formula & symmetry & method & remark & result \\
\hline
Sr$_2$Pd$_4$AuBi$_3$ & No. 115 & r2SCAN+rVV10 & - & width of hyperbolic range 0.00 eV; mean interband ε2 from 800 to 2500 nm 26 \\
Zr$_2$Si & No. 139 & DFT-r2SCAN & - & resistivity times mean free path along worst axis 18.2 ×10⁻¹⁶ Ω m² \\
orthorhombic AlBa$_3$GaSi$_2$ & Imm2 & DFT-r2SCAN & - & electrons per atom (filled shells, Ba 5p) 6.0; band centre from the Fermi level (filled shells, Ba 5p) -13.92 eV; electrons per atom (filled shells, Ga 4s) 1.2; band centre from the Fermi level (filled shells, Ga 4s) -6.54 eV; electrons per atom (filled shells, Ga 4p) 2.7; band centre from the Fermi level (filled shells, Ga 4p) -2.48 eV \\
BaPtAl & Pnma & DFT-r2SCAN & - & formation energy -0.8 eV/atom \\
ordered Cr$_2$Ga$_{0.5}$Al$_{0.5}$ & No. 65 & DFT-r2SCAN & - & states at the Fermi level 0.18 per eV per atom \\
Pt$_2$ZrIn & No. 59 & DFT-r2SCAN & - & formation energy -0.9 eV/atom \\
Mg3ZnPo4 & P-43m & r2SCAN+rVV10 & - & electrons per atom (filled shells, Zn 3d) 10; band centre from the valence band top (filled shells, Zn 3d) -6.57 eV; electrons per atom (filled shells, Po 6p) 5.2; band centre from the valence band top (filled shells, Po 6p) -1.64 eV \\
Er$_7$C$_2$NI$_{12}$ & No. 2 & r2SCAN+rVV10 & - & formation energy -1.5 eV/atom \\
Pr$_5$Fe$_2$O$_{12}$ & No. 12 & DFT-HSE06 & 4f moments left out & sizes of the largest moments within atomic spheres (Fe) 3.13 μB \\
La$_4$B$_2$CI$_5$ & No. 12 & r2SCAN+rVV10 & - & mean Bader basin volume (La) 23.7 Å³; mean Bader basin volume (B) 12.9 Å³; mean Bader basin volume (C) 16.7 Å³; mean Bader basin volume (I) 49.0 Å³ \\
K$_4$TlAt$_5$ & No. 139 & r2SCAN+rVV10 & - & field gradient Vzz (Tl) -0.058 ×10²¹ V/m²; field gradient's asymmetry (Tl) 0.00 \\
Ba$_3$Mg$_2$Cu$_2$Sb$_4$ & No. 164 & r2SCAN+rVV10 & - & electron effective mass 0.76 m_e \\